{"compound": "rhombohedral Zr2AlC", "space_group": "#166", "method": "r²SCAN", "mean atomic volume [A^3/atom]": 17.3}
{"compound": "MnCo2Pt", "space_group": "P4/mmm", "method": "HISS", "calculated band gap [eV]": 0.00}
{"compound": "rhombohedral Co3IrGeSi3", "space_group": "#146", "method": "GGA-PBEsol", "stiffness matrix element C44 [GPa]": 98.22, "Poisson's ratio (Hill)": 0.315, "longitudinal sound speed in the polycrystalline material [km/s]": 6.226, "transverse elastic wave velocity in the polycrystal [km/s]": 3.234, "θD from elastic constants [K]": 476.0}
{"compound": "tetragonal MgCu2SnS4", "space_group": "#111", "system": "using the MgCu2SnSe4 cell parameters", "method": "r²SCAN", "mean nearest-neighbor separation [angstrom]": 2.474, "average nearest-neighbor distance at the 4-coordinate S site [angstrom]": 2.499}
{"compound": "trigonal ZrSn2Se4Te2", "space_group": "#156", "method": "rVV10", "bulk modulus K [GPa]": 32}
{"compound": "trigonal Rh3Zn2Sb", "space_group": "#164", "method": "PBEsol+DMFT", "calculated band gap [eV]": 0.00}
{"compound": "orthorhombic Y3Sc2GaN6", "space_group": "#65", "method": "PET-OMAD-S (machine-learned potential)", "min. optical phonon freq. at Γ (imag. as negative) [1/cm]": -205.5}
{"compound": "monoclinic InPbI2Br", "space_group": "#8", "method": "r²SCAN", "min. optical phonon freq. at Γ (imag. as negative) [1/cm]": 11.16, "average high-frequency dielectric constant": 5.747, "orientationally averaged refractive index in the long-wavelength limit": 2.397}
{"compound": "In3Ga3Sb2As2P2", "space_group": "Cm", "method": "r²SCAN", "mean separation ⟨d⟩ between phosphorus and its 4 closest neighbors [angstrom]": 2.504, "mean separation ⟨d⟩ between arsenic and its 4 closest neighbors [angstrom]": 2.542}
{"compound": "Fe2P-type Pt2Ge", "method": "optB88-vdW", "near-Fermi-level density of states (DOS, window half-width ≈ 0.2 eV) [states/eV per atom]": 0.231}
{"compound": "In2GaAl2P3Sb2", "space_group": "Cm", "method": "MACE-MPA-0 (machine-learned potential)", "G_VRH [GPa]": 29.43, "polycrystalline Young's modulus (Hill) [GPa]": 76.86, "maximum phonon frequency at Γ (simulation cell) [1/cm]": 401.4, "E_mix (ref. Ga3Al2P3Sb2 and In3Al2P3Sb2, both Imm2) [meV/atom]": -3.257, "Poisson's ratio (Hill)": 0.306, "empirically estimated Vickers hardness [GPa]": 4.443}
{"compound": "ReAl5", "space_group": "Amm2", "method": "AM05", "near-Fermi-level density of states (DOS, window half-width ≈ 0.4 eV) [states/eV per atom]": 0.218}
{"compound": "tetragonal SiBr4 (silicon(IV) bromide)", "space_group": "#121", "system": "at 4 gigapascals", "method": "DD-RSH-CAM", "calculated band gap [eV]": 6.34}
{"compound": "monoclinic RbK2NaBr4", "space_group": "#10", "system": "biaxially strained by +1.5% in the (001) plane", "method": "HSE03", "calculated minimum direct band gap [eV]": 5.022}
{"compound": "ScTi2PtN", "space_group": "I4/mcm", "method": "rSCAN", "mean atomic volume [A^3/atom]": 14.5}
{"compound": "2H-silver aluminium oxide", "method": "LAK", "heat of formation [eV atom⁻¹]": -2.24}